Computed values

At the GGA-PBEsol level, Sn-doped polar orthorhombic ZrO2 (Pca2₁) with Sn on 6.25% of cation sites (uniform cation-plane-crossing switching path through Pbcm (oxygen crosses), (111) film, ε_biax = 0%, one quasirandom Zr30Sn2O64 cell) (remark: not checked against measurements) shows a switching barrier of 138.3 meV per formula unit, an energy of the reversed state relative to the start, with the dopants left in place of 0.2 meV per formula unit and a spontaneous polarization (half the charge switched along c) of 68.3 μC/cm².
According to r²SCAN, a Ga atom (bonded to 4 O; 3.88 Å from the defect) at interstitial H (charge -1; as a hydroxyl; nearest metals Zn at 2.4 Å, Zn at 2.4 Å, Ga at 2.6 Å, In at 2.7 Å and Ga at 3.0 Å) in amorphous In-Ga-Zn-O (In:Ga:Zn = 1:3:6) (remark: not checked against measurements; a learned potential made the glass; metals trap two of the electrons, and in HSE06 such forms are almost never as stable as charge +1; includes a lasting rearrangement of the glass; without the cell's charged background, about 0.2 eV higher per unit of positive charge; with the core hole its sign may differ) has an initial-state Ga 1s binding-energy shift (relative to its element's mean in the defect-free film) of -0.02 eV and an initial-state Ga 1s binding-energy shift (relative to the same atom without the defect) of -0.10 eV.
At the RPBE//r2SCAN+rVV10 level, the reaction NH3(g) → N(surface) + 3/2 H2(g) on otherwise bare NiSi(010) slab (Pnma, with b the smallest lattice parameter) carrying 7.1 N adatoms per nm² (in-plane supercell area: 1.13 nm2) (remark: not checked against measurements; a rebuilt layer, which a real surface needn't reach; the starting surface has a lower form) shows a mean reaction energy (from zero up to this coverage) of 0.27 eV.
At the r²SCAN level, an Pt atom inserted into amorphous Ru46W28N26 (initial guess: largest voids, structure relaxed, mean across sites) (remark: a learned potential made the glass) shows a Bader charge of Pt (at rest) of -0.52 e, a Bader volume of Pt (at rest) of 18.4 Å³, a magnetic moment of Pt (at rest) of 0 μB and a distance from Pt to its nearest atom (at rest) of 2.35 Å.
According to LDA on r2SCAN+rVV10 geometries, a short-circuited Pt(111)/wurtzite Al0.67Sc0.33N(0001)/Pt(111) capacitor (8 cation planes thick, ordered alloy with zigzag chains of the rarer cation, fcc Pt strained to fit the film, single domain, with 1/3 O added for each outermost cation at its top interface, polarized toward the top interface) (remark: not checked against measurements; an interface reacted) has an out-of-plane electric field in the film (negative if it opposes the polarization) of -3.7 MV/cm.
According to harmonic transition-state theory on RPBE//rev-vdW-DF2, the reaction AlFI2* → AlI2* + F* on Al-terminated NiAl(100) has a log10 of the forward rate constant in s⁻¹ (200 °C) of 8.8, a log10 of the forward rate constant in s⁻¹ (300 °C) of 9.5, a log10 of the forward rate constant in s⁻¹ (400 °C) of 9.9 and a log10 of the reaction probability per collision from the gas (300 °C) of 0.0.
At the GGA-PBEsol level, the band of the symmetric N-C stretch of CH3 bonded to N (mixed with the rock of CH3 bonded to N; Si-N stretch of N bonded to two C and Si; the higher in wavenumber of 2 such; one mode per cell) at the reacting site after the step O-H* + SiMe2(NMe2)2 → O-SiMe(NMe2)2* + CH4 on α-cristobalite SiO2(101) slab bearing 4.9 single silanols (≡Si-OH) per square nanometer of surface (slab model with a cell area of 1.6 nm²) (remark: the product may have lower forms) shows a mean length of the stretching bonds of 1.446 Å.
At the r2SCAN+rVV10 level, the reaction La(OH)2* + Cl* + H2O(g) → La(OH)3* + HCl(g) at a top La atom (originally bonded to 8 Cl) on LaCl3(10-10) (1.96 nm² cell) (remark: not checked against measurements) shows a reaction energy of the ligand's uptake of 0.60 eV.
According to r2SCAN on HSE06 geometries, Y on Hf's site next to interstitial H in HfO2 in Pca21 (charge -1, spin 1/2, about C1 symmetry, nucleus: O with 2 Hf at 2.01 to 2.04 Å and 1 Y at 2.29 Å, 2.37 Å from the atom with the most spin) (remark: this charge is never the stable one; the electron may be partly the host's own) has a quadrupole coupling eQVzz/h of ¹⁷O of 0.97 MHz and a net spin on the atom (in its Voronoi cell) of 0.040 electrons.
According to r2SCAN ΔSCF on r2SCAN+rVV10 geometries, an O atom (bonded to C, and to 2 Ga of the surface) of intact adsorbed HCOOH on pristine (010) facet of β-phase Ga2O3 (surface coverage 0.73 nm⁻²) (remark: not checked against measurements; the surface is metastable, as it has a lower form; at best metastable, as a reacted form is lower; a bond of the surface opens) has a core-level O 1s binding-energy shift (relative to O bonded to C in gaseous HCOOH) of -1.44 eV, an initial-state part of the O 1s shift (relative to O bonded to C in gaseous HCOOH) of 1.07 eV and a final-state (screening) part of the O 1s shift (relative to O bonded to C in gaseous HCOOH) of -2.51 eV.
According to LAK on r2SCAN geometries, an O atom (bonded to 3 In and 1 Zn; 3.43 Å from the defect) at an O vacancy holding one H (charge +1; as H on metal; the missing O was bonded to 3 In; nearest metals In at 2.0 Å, In at 2.0 Å, In at 2.2 Å, Zn at 3.3 Å and In at 3.6 Å) in amorphous indium zinc oxide with an atomic In:Zn ratio of 5:1 (remark: such values missed their lab check; a learned potential made the glass) has a quadrupole coupling C_Q of ¹⁷O of 2.18 MHz.
At the r2SCAN+rVV10 on rev-vdW-DF2 geometries level, an ordered monolayer of the thiol C12H10S (R-SH → RS* + ½ H2, R = biphenyl-4-yl) on clean cobalt (0001) surface (3.81 molecules/nm², 2 per cell) (remark: this kind of calculation missed its lab check; such changes were mostly too negative) shows a change in work function on coating of -1.51 eV.